Simulation summary

HgK4P2 (space group R-3m)
functional: DFT-PBE
calculated band-gap energy: 0.94 eV

MnNi2Zr (space group Fm-3m)
functional: DFT (r2SCAN)
ρ_calc: 7.57 g/cm³
energy relative to competing phases: 63 meV atom⁻¹
cohesive energy (E_coh): 4.87 eV per atom
total density of states (TDOS) at EF: 0.87 per eV per atom

Cl3RbSn (space group R3c)
functional: HSEsol
calculated band-gap energy: 3.59 eV

Ba2O4Si (space group Cmc21)
functional: DFT-PBE
net magnetization: 0.00 μB/atom